{"formula": "beryllium telluride(21-30)", "sg": "P6₃mc", "xc": "DFT-r2SCAN", "surface energy per unit area [J m⁻²]": 0.5}
{"formula": "WSrON₂", "sg": "Amm2", "xc": "HSE06 with spin-orbit coupling", "spin splitting at the bottom of the conduction band with the HSE06 hybrid functional [meV]": 515, "Eg (HSE06+SOC) [eV]": 1.22, "VB-edge spin splitting Δv from HSE06 [meV]": 0.000, "HSE06 k-linear spin-splitting coefficient at the VBM [eV Å]": 0.01, "direct–fundamental bandgap difference ΔEg in HSE06 with SOC [eV]": 1.60, "valley splitting Δv of the valence band edge at the HSE06 level [meV]": 0.000}
{"formula": "O₂NbF₆(103)", "sg": "Immm", "xc": "r2SCAN+rVV10", "surface energy per unit area [J m⁻²]": 0.1}
{"formula": "chromous sulfide", "sg": "Cccm", "xc": "DFT-r2SCAN", "mass per unit volume [g/cc]": 3.58, "energy relative to competing phases [meV atom⁻¹]": 106, "cohesive energy [eV atom⁻¹]": 4.00, "expt.": "CrS (phase not stated): density 3.97 g/cm³ (powder), cohesive energy 824 kJ/mol (heats of formation)"}
{"formula": "moncheite (platinum ditelluride)", "xc": "G₀W₀@r2SCAN", "hot-electron lifetime at 2 eV (G0W0) [fs]": 5.2, "inelastic mean free path (IMFP) of 2 eV electrons from G₀W₀ [nm]": 3.4, "inelastic mean free path (IMFP) of 5 eV electrons from G₀W₀ [nm]": 2.2, "hot-hole lifetime at 2 eV (G0W0) [fs]": 10.7, "G0W0 hole inelastic mean free path at 2 eV [nm]": 7.4}
{"formula": "SnAgPdMg₂Sb", "sg": "Pmm2", "xc": "r2SCAN+rVV10", "V/N [Å^3/atom]": 22}
{"formula": "LuGa3", "sg": "P63/mmc", "xc": "DFT-r2SCAN", "electrical resistivity at 300 K [μΩ-cm]": 19, "expt.": "LuGa3 (AuCu3 type, Pm-3m): resistivity 11.2 μΩ cm (single crystal, 300 K, four-probe dc)"}
{"formula": "Gd₂Te₂O₇", "sg": "Fd-3m", "xc": "HSE06, on the structure from r2SCAN", "optical dielectric constant ε∞ calculated with HSE06": 6.01}